rhombohedral FeNiSi₄ (R3̄m, no. 166) by PET-OMat-S (machine-learned potential) → bulk modulus 144 GPa
monoclinic CdMg₂O₆Zn₃ (Pm, no. 6) by MACE-MPA-0 (machine-learned potential) → bulk modulus 149 GPa